## Sr3Ga2O6 in I4/mmm, Na on Sr's site
derived from HSE06, and from the study of a defect (r²SCAN, against HSE06's band edges, with one trapped carrier's self-interaction removed) results
distance from the dopant's acceptor transition level to the nearer of the VBM and CBM: 0.59 eV

## ZnTe (zinc telluride) in P6_422, Li(Zn) defect
derived from HSE06 and from a hydrogen-like model (on r²SCAN+rVV10's band mass) results
distance from the dopant's acceptor transition level to the nearer of the VBM and CBM: 0.02 eV